{"formula": "SrAg₂Sn₂", "sg": "I4/mmm", "xc": "DFT (PBEsol)", "ρ0 × λ (∥ c) [10⁻¹⁶ Ω m²]": 11.86}
{"formula": "AlB2-type VB2", "sg": "P6/mmm", "xc": "DFT (r2SCAN)", "ρ0 × λ (∥ c) [10⁻¹⁶ Ω m²]": 6.146}
{"formula": "ordered Zr₀.₅Ti₀.₅B₂", "sg": "P6/mmm", "case": "superlattice with a 1 + 1 repeat", "xc": "N12", "ρ0 × λ (∥ c) [10⁻¹⁶ Ω m²]": 31.58}
{"formula": "PtPdNi₂Si₂", "sg": "P4mm", "case": "uniaxial [001] strain of +1.6%", "xc": "DFT (PBEsol)", "ρ0 × λ (∥ c) [10⁻¹⁶ Ω m²]": 33.26, "energy relative to the unstrained structure [meV/atom]": 2.649, "applied uniaxial stress (σ > 0 for tension) [GPa]": 4.110}
{"formula": "Al₂NP", "sg": "P-4m2", "xc": "DFT (PBEsol)", "ρ0 × λ (∥ c) [10⁻¹⁶ Ω m²]": 140.6, "Voigt-Reuss-Hill Poisson ratio ν_VRH": 0.296, "Vickers hardness predicted by an empirical model [GPa]": 8.850, "polycrystalline longitudinal sound velocity [km/s]": 8.528, "speed of sound (shear waves, polycrystal) [km/s]": 4.589, "Debye characteristic temperature from elastic data [K]": 621.8}
{"formula": "body-centered cubic V", "case": "uniaxial [111] strain of +0.75%", "xc": "DFT (LDA)", "ρ0 × λ (∥ c) [10⁻¹⁶ Ω m²]": 3.387}
{"formula": "LaMgAg₂In₂", "sg": "P-3m1", "case": "fixed SrMgAg₂In₂ cell", "xc": "DFT (PBEsol)", "ρ0 × λ (∥ c) [10⁻¹⁶ Ω m²]": 16.27}
{"formula": "SrAgIn2Ge", "sg": "I4mm", "xc": "DFT (r2SCAN)", "ρ0 × λ (∥ c) [10⁻¹⁶ Ω m²]": 93.02}
{"formula": "AgAl₅", "sg": "P-3m1", "xc": "DFT (r2SCAN)", "ρ0 × λ (∥ c) [10⁻¹⁶ Ω m²]": 9.027}
{"formula": "LaPdZnGe2", "sg": "I-4m2", "xc": "DFT (r2SCAN)", "ρ0 × λ (∥ c) [10⁻¹⁶ Ω m²]": 23.19}
{"formula": "Ca₂AgZn", "sg": "P4/mmm", "xc": "DFT (r2SCAN)", "ρ0 × λ (∥ c) [10⁻¹⁶ Ω m²]": 10.31}
{"formula": "CaScCu₂Ga₂", "sg": "P-3m1", "xc": "DFT (r2SCAN)", "ρ0 × λ (∥ c) [10⁻¹⁶ Ω m²]": 20.09}
{"formula": "CaGaN", "sg": "P4/nmm", "xc": "DFT (r2SCAN)", "ρ0 × λ (∥ c) [10⁻¹⁶ Ω m²]": 101.6}
{"formula": "CaVB₄", "sg": "P6/mmm", "xc": "r2SCAN+rVV10", "ρ0 × λ (∥ c) [10⁻¹⁶ Ω m²]": 19.40}
{"formula": "CuSn₂Sb", "sg": "R3m", "xc": "DFT (PBEsol)", "ρ0 × λ (∥ c) [10⁻¹⁶ Ω m²]": 6.092}
{"formula": "SrCdSi", "sg": "I-4m2", "case": "fixed SrAgSi cell", "xc": "DFT (r2SCAN)", "ρ0 × λ (∥ c) [10⁻¹⁶ Ω m²]": 72.51}
{"formula": "Hf₃Ru₂Cu", "sg": "P4/mmm", "xc": "DFT (r2SCAN)", "ρ0 × λ (∥ c) [10⁻¹⁶ Ω m²]": 19.30}
{"formula": "CaRhGeSi2", "sg": "I4mm", "xc": "DFT (r2SCAN)", "ρ0 × λ (∥ c) [10⁻¹⁶ Ω m²]": 16.58}
{"formula": "Sr₃CdIn₂", "sg": "P4/mmm", "xc": "DFT (r2SCAN)", "ρ0 × λ (∥ c) [10⁻¹⁶ Ω m²]": 16.04}
{"formula": "SrMgZn", "sg": "P4/nmm", "xc": "DFT (r2SCAN)", "ρ0 × λ (∥ c) [10⁻¹⁶ Ω m²]": 52.34}
{"formula": "W₅Mo", "sg": "P-3m1", "xc": "DFT (r2SCAN)", "ρ0 × λ (∥ c) [10⁻¹⁶ Ω m²]": 8.314}
{"formula": "LaNi₃Si", "sg": "P4mm", "xc": "DFT (r2SCAN)", "ρ0 × λ (∥ c) [10⁻¹⁶ Ω m²]": 14.36}
{"formula": "OsB₂", "sg": "P6₃/mmc", "xc": "DFT (r2SCAN)", "ρ0 × λ (∥ c) [10⁻¹⁶ Ω m²]": 10.86}
{"formula": "La2PtCuC", "sg": "P4/mmm", "xc": "DFT (r2SCAN)", "ρ0 × λ (∥ c) [10⁻¹⁶ Ω m²]": 7.958}
{"formula": "ZrAuLi", "sg": "I4mm", "case": "fixed ZrAuCu cell", "xc": "DFT (PBEsol)", "ρ0 × λ (∥ c) [10⁻¹⁶ Ω m²]": 66.12}
{"formula": "AgZnGaAl₂", "sg": "I4mm", "xc": "DFT (r2SCAN)", "ρ0 × λ (∥ c) [10⁻¹⁶ Ω m²]": 38.82}
{"formula": "Ca₃Ag₂Ga", "sg": "P4/mmm", "xc": "DFT (PBEsol)", "ρ0 × λ (∥ c) [10⁻¹⁶ Ω m²]": 17.83}
{"formula": "RuPdAs", "sg": "P4/nmm", "xc": "DFT (PBEsol)", "ρ0 × λ (∥ c) [10⁻¹⁶ Ω m²]": 12.61}
{"formula": "CaAlGa₃", "sg": "I-4m2", "xc": "DFT (r2SCAN)", "ρ0 × λ (∥ c) [10⁻¹⁶ Ω m²]": 40.42}
{"formula": "SrAuPtSi₂", "sg": "I-4m2", "case": "fixed SrAuCuSi₂ cell", "xc": "DFT (r2SCAN)", "ρ0 × λ (∥ c) [10⁻¹⁶ Ω m²]": 13.87}
{"formula": "NbPt₂Cu", "sg": "P4/mmm", "xc": "DFT (PBEsol)", "ρ0 × λ (∥ c) [10⁻¹⁶ Ω m²]": 4.988}
{"formula": "CoCuIn3", "sg": "P3m1", "xc": "DFT (r2SCAN)", "ρ0 × λ (∥ c) [10⁻¹⁶ Ω m²]": 26.12}